| crystal | symmetry | system | method | result |
|---|---|---|---|---|
| YCo2NiGa4 | R-3m | -1.5% axial strain in the [0001] direction | hybrid DFT (HSE06) | electronic DOS in a window of about ±0.2 eV centered on the Fermi energy 0.370 states/eV per atom; energy difference ΔE with respect to the unstrained lattice 1.609 meV per atom; uniaxial tensile stress (negative in compression) -2.214 GPa |
| Hf3Pt4 | I4/mmm | - | DFT (r2SCAN) | electronic DOS in a window of about ±0.2 eV centered on the Fermi energy 0.554 states/eV per atom |
| Ti5Pt | Cmmm | - | v2-sregTM | electronic DOS in a window of about ±0.2 eV centered on the Fermi energy 1.246 states/eV per atom |
| Ti2Se3Te | P3m1 | same cell size and shape as Mo2Se3Te | DFT (LDA) | electronic DOS in a window of about ±0.2 eV centered on the Fermi energy 0.590 states/eV per atom |
| InBiS2 | C2/m | - | hybrid DFT (HSE06) | electronic DOS in a window of about ±0.2 eV centered on the Fermi energy 0.119 states/eV per atom |
| ZrFe2B4 | Immm | same cell size and shape as TaFe2B4 | DFT (PBEsol) | electronic DOS in a window of about ±0.2 eV centered on the Fermi energy 0.648 states/eV per atom; spin polarization near the Fermi level -63.02 %; largest single-site spin moment (m_max) 1.140 Bohr magnetons |
| AuCuIn2 | P-6m2 | - | hybrid DFT (HSE06) | electronic DOS in a window of about ±0.2 eV centered on the Fermi energy 0.281 states/eV per atom |
| AgCuPS4 | I-4 | - | WC | electronic DOS in a window of about ±0.2 eV centered on the Fermi energy 0.660 states/eV per atom |
| Pt4AgPdSi2 | Cm | - | HSE12s+SOC | electronic DOS in a window of about ±0.2 eV centered on the Fermi energy 0.279 states/eV per atom |
| ZrPd2In | Fm-3m | - | M06-SX | electronic DOS in a window of about ±0.2 eV centered on the Fermi energy 0.474 states/eV per atom; mean carrier speed at the Fermi energy 5.862 10⁵ m/s |
| Ru4Pt3 | I4/mmm | - | DFT (PBEsol) | electronic DOS in a window of about ±0.2 eV centered on the Fermi energy 0.839 states/eV per atom |
| W3Mo3Ni2 | P4mm | shear strain of +3% between the [001] and [110] directions | r2SCAN+rVV10 | electronic DOS in a window of about ±0.2 eV centered on the Fermi energy 0.761 states/eV per atom; energy difference ΔE with respect to the unstrained lattice 6.135 meV per atom; shear stress σs 4.585 GPa |
| ditantalum boride | I4/mcm | +3% (001) biaxial strain | DFT (PBEsol) | electronic DOS in a window of about ±0.2 eV centered on the Fermi energy 0.499 states/eV per atom; energy difference ΔE with respect to the unstrained lattice 35.30 meV per atom; average in-plane stress (tensile positive) 13.99 GPa |
| VAg3 | Pm-3m | - | r2SCAN+SOC | electronic DOS in a window of about ±0.2 eV centered on the Fermi energy 0.516 states/eV per atom; largest single-site spin moment (m_max) 2.795 Bohr magnetons; largest orbital moment magnitude on any atom 0.027 Bohr magnetons |
| CaYLi2Pb2 | P-3m1 | same cell size and shape as CaYLi2Sn2 | r2SCAN+SOC | electronic DOS in a window of about ±0.2 eV centered on the Fermi energy 0.411 states/eV per atom |
| WIrCoCu | F-43m | at p = 4 GPa | DFT (LDA) | electronic DOS in a window of about ±0.2 eV centered on the Fermi energy 0.753 states/eV per atom; mean carrier speed at the Fermi energy 2.446 10⁵ m/s; spin polarization near the Fermi level 20.16 %; largest single-site spin moment (m_max) 0.773 Bohr magnetons |